| Compound | Case | Functional | Remark | Result |
|---|---|---|---|---|
| RuO4* dissociation to RuO3* + O* on CO/Ru(0001) with 5.9 CO species/nm² | 1.02 nm² cell | rev-vdW-DF2 | - | Ru-O distance in the transition state (breaking bond) 2.28 Å; magnitude of the transition state's imaginary frequency (rigid slab) 104 cm-1; net Bader charge on the adsorbate in the transition state -2.22 e |
| adsorbed RuO(OH) + adsorbed H → adsorbed RuO + adsorbed H2O on Ru/Si-terminated CsCl-type RuSi(110) | - | rev-vdW-DF2 | the saddle is only one stage's, and another may be higher; the barrier may be too low, as DFT didn't follow the whole path; DFT didn't follow the whole path | Ru-O distance in the transition state (breaking bond) 2.83 Å; O-H distance in the transition state (forming bond) 0.98 Å; magnitude of the transition state's imaginary frequency (rigid slab) 89 cm-1; net Bader charge on the adsorbate in the transition state -1.37 e; zero-point correction to the forward barrier 0.08 eV |